At the r²SCAN+rVV10 level, initially bare cubic TaN(100), after replacing 2.6 N per nm² by 3 Cl each (0.77 nm² cell) (remark: from a provisional projection; r2SCAN+rVV10's magnetism here may be an artefact; the starting surface has a lower form) shows a mean ICOHP of the intact Ta–N back bonds before modification, for surface Ta bonded to 1 Cl of the added atoms of -4.12 eV and an average Ta-N back-bond ICOHP after surface modification (unbroken bonds, surface Ta with 1 added Cl) of -3.85 eV. According to one-shot HSE06 on r²SCAN+rVV10 orbitals and geometries, a free-standing (110) film of 4 cation layers cut from rutile (P42/mnm) TiO2 (2×1 cell, with 4 H2O taken up on each face per 38 Å² cell) (remark: the same calculation in r2SCAN+rVV10 missed its lab check) has a specific surface energy (mean of both faces, relative to the crystal and free H2O at 0 K) of -0.6 J m⁻² and an integral adsorption energy per H2O, starting from the uncovered film (negative for exothermic uptake) of -0.627 eV. According to optB86b-vdW on r²SCAN geometries, vacancy-mediated migration of Ru in Ta4N3 in I4/mmm (atomically ordered alloy, impurity substituting for tantalum and paired with a vacant tantalum site) (remark: the same calculation in r2SCAN missed its lab check) has a diffusion activation energy at constant vacancy concentration of 3.49 eV. At the PBEsol on rescaled r²SCAN geometries level, an unsupported 0.69-nm-thick nanosheet with (11-20) faces, made of Os in P6_3/mmc (5 atomic layers thick, [0001] transport direction, T = 300 K) (remark: not checked against measurements) shows a conductance per unit width in the ballistic limit of 12.4 G₀/nm, a Sharvin conductance per unit area of 1.41 ×10¹⁵ S/m², a ratio of ballistic conductance per cross-sectional area to that of the bulk of 0.976 and a (σ/τ)/(σ/τ)_bulk at equal constant τ of 0.486. According to r²SCAN-D4//ωB97X-D3(BJ), the reaction CF3OCH3(g) → CF3(g) + OCH3(g) (parent molecule: methyl trifluoromethyl ether) (remark: not checked against measurements) has a bond dissociation energy at 0 K of 4.10 eV. At the HSE06 level, a nearest-neighbor Li_Zn–Si_Ga pair in InGaZnO4 in P2/m (cation-ordered phase, lowest-total-energy configuration at each defect charge) (remark: the supercell may bias an open shell's anisotropy; not checked against measurements) shows a rate of change of the formation energy with equibiaxial tensile strain in (001), charge +1, Fermi level at the top of the valence band of 194 meV/% and a first derivative of the defect formation energy with respect to tensile strain, [100] uniaxial stress, q = +1, Fermi level pinned at the top of the valence band of 26 meV/%. At the detailed balance with unit sticking on r²SCAN+rVV10//rev-vdW-DF2 level, SiCl3CH2CHCH2/IrSi(011), Si-terminated, axes b < a < c (remark: the same calculation in rev-vdW-DF2 missed its lab check on binding energies) shows a log10 of the rate constant for desorption in s⁻¹ at 200 °C of 2.8, a log10 of the rate constant for desorption in s⁻¹ at 300 °C of 5.7 and a log10 of the rate constant for desorption in s⁻¹ at 400 °C of 7.6. According to B3LYP-D4/C-PCM, the first transition state in the aqueous cleavage of the Si-Si bond of SiH(OH)2-SiH3 (a cluster model of silicon) by OH⁻ (3 further explicit waters, etchant at 1 mol/L, associative path; at this point: Si-O forms and H transfer) has a Si–Si distance to the leaving group of 2.340 angstrom, an unsigned wavenumber of the imaginary mode of 138 cm-1, a Si···O distance for the bond being formed of 2.435 angstrom and a ∠(forming bond, bond to LG) of 76 degrees.